{"formula": "the aqueous cleavage of the Ge-Si bond of Ge(SiH3)F2-SiH3 (a cluster model of SiGe) by HF2⁻", "case": "3 further explicit waters, etchant at 1 mol/L, associative path", "xc": "PBE0-D3(BJ)/SMD//B3LYP-D4", "remark": "this method missed its lab check; in ωB97M-V/SMD it lies below a neighboring minimum, so is no barrier from that side", "Gibbs energy of the fifth transition state relative to the separated reactants (2 H transfers, 25 °C) [kJ/mol]": 127.6}
{"formula": "the aqueous cleavage of the Si-N bond of Si(NH2)3-NH2 (a cluster model of silicon nitride) by HF with acetic acid", "case": "3 further explicit waters, etchant at 1 mol/L, its parts already together, associative path", "xc": "LC-ωPBE-D3(BJ)/SMD//B3LYP-D4", "remark": "this method missed its lab check", "Gibbs energy of the fifth transition state relative to the separated reactants (H transfer, 25 °C) [kJ/mol]": -57.0, "Gibbs energy of the fifth intermediate relative to the separated reactants (adduct, 25 °C) [kJ/mol]": -117.3, "Gibbs energy of the sixth transition state relative to the separated reactants (Si-N breaks, 25 °C) [kJ/mol]": -73.2, "Gibbs energy of the product complex relative to the separated reactants (25 °C) [kJ/mol]": -125.6}
{"formula": "aqueous cleavage of the Si-N bond of Si(SiH3)(NH2)2-NHSiH3 (a cluster model of silicon-rich nitride) by HF", "case": "with 3 extra explicit water molecules and 1 M etchant, via an associative route", "xc": "PBE0-D3(BJ)/SMD//B3LYP-D4", "remark": "this method missed its lab check", "Gibbs energy of the fifth transition state relative to the separated reactants (H transfer, 25 °C) [kJ/mol]": -9.1, "Gibbs energy of the fifth intermediate relative to the separated reactants (adduct, 25 °C) [kJ/mol]": -11.1, "Gibbs energy of the product complex relative to the separated reactants (25 °C) [kJ/mol]": -67.7}
{"formula": "the aqueous cleavage of the Si-O bond of SiF3-OAs(OH)2 (a cluster model of arsenic-doped oxide) by HF2⁻", "case": "3 further explicit waters, etchant at 1 mol/L, associative path", "xc": "LC-ωPBE-D3(BJ)/SMD//B3LYP-D4", "remark": "this method missed its lab check; in ωB97M-V/SMD it lies below a neighboring minimum, so is no barrier from that side", "Gibbs energy of the fifth transition state relative to the separated reactants (3 H transfers, 25 °C) [kJ/mol]": -23.4}
{"formula": "the aqueous cleavage of the Si-O bond of Si(OSiH3)2(OH)-OH (a cluster model of SiO2) by HF with H3O⁺", "case": "3 further explicit waters, etchant at 1 mol/L, its parts already together, associative path", "xc": "DLPNO-CCSD(T)/CBS//B3LYP-D4 plus ωB97M-V/SMD solvation", "remark": "this method missed its lab check", "Gibbs energy of the fifth transition state relative to the separated reactants (Si-O breaks, 25 °C) [kJ/mol]": 30.3, "Gibbs energy of the product complex relative to the separated reactants (25 °C) [kJ/mol]": -4.1}
{"formula": "Si–N bond cleavage by aqueous OH⁻ in the silicon nitride cluster model Si(NH2)(OH)2-NH2", "case": "with 3 extra explicit water molecules and 1 M etchant, via an associative route", "xc": "r2SCAN-D4/SMD//B3LYP-D4", "remark": "this method missed its lab check; in ωB97M-V/SMD it lies below a neighboring minimum, so is no barrier from that side", "Gibbs energy of the fifth transition state relative to the separated reactants (H transfer, 25 °C) [kJ/mol]": -5.2, "Gibbs energy of the sixth transition state relative to the separated reactants (Si-N breaks, 25 °C) [kJ/mol]": -1.7}
{"formula": "the aqueous cleavage of the Si-N bond of Si(NH2)F2-NHSiH3 (a cluster model of silicon nitride) by H3PO4", "case": "3 further explicit waters, etchant at 1 mol/L, associative path", "xc": "r2SCAN-D4/SMD//B3LYP-D4", "remark": "this method missed its lab check", "Gibbs energy of the fifth transition state relative to the separated reactants (Si-N breaks, 25 °C) [kJ/mol]": -33.5, "Gibbs energy of the product complex relative to the separated reactants (25 °C) [kJ/mol]": -69.4}
{"formula": "the aqueous cleavage of the Si-N bond of SiF3-N(SiH3)2 (a cluster model of silicon nitride) by water (helped by H2PO4⁻)", "case": "3 further explicit waters, etchant at 1 mol/L, associative path", "xc": "ωB97M-V/C-PCM//B3LYP-D4", "remark": "this method missed its lab check; in ωB97M-V/SMD it lies below a neighboring minimum, so is no barrier from that side", "Gibbs energy of the fifth transition state relative to the separated reactants (Si-N breaks and H transfer, 25 °C) [kJ/mol]": 8.5}